Computed values

Formula; Case; Functional; Remark; Result
α-cristobalite SiO2(101) slab bearing 4.9 single silanols (≡Si-OH) per square nanometer of surface; "band of the Si-O stretch of O bonded to Hf and Si (mixed with the Hf-O stretch of O bonded to Hf and Si; one mode per cell) at the reacting site after the step O-HfI3* + H → O-HfI2* + HI (earlier: HfI4 binds at O-H and loses I as HI), 1.6 nm² cell"; r2SCAN+rVV10; the product may have lower forms; "average bond length for the stretching mode 1.611 Å; k∥ (Cartesian, interatomic, along the bond) 25.0 eV/Å²; fraction of the band's vibrational character from the assigned motion 58 %"
a-Si3N4 with NH2 and NH surface densities of 4.3 and 4.3 nm⁻²; "band of the symmetric N-H stretch of weakly hydrogen-bonded NH2 bonded to Hf and Si (mixed with the symmetric N-H stretch of weakly hydrogen-bonded NH2 bonded to Si; one mode per cell) at the reacting site after the step N-H* + HfCl4 → N-HfCl3* + HCl, 1.2 nm² cell"; rev-vdW-DF2; "one small patch, and a learned potential made the glass; the product may have lower forms"; average bond length for the stretching mode 1.026 Å